First-principles data

- Ga2NiAu in #156: PET-OMat-S (machine-learned potential) (remark: without LO-TO splitting) top zone-centre optical mode 250 cm-1
- PtN2O2 in #166: MACE-MPA-0+D3(BJ) (machine-learned potential) (remark: doubtful: it relaxed to a cell whose proportions differ from the given one's by over 8%; without LO-TO splitting) top zone-centre optical mode 2485 cm-1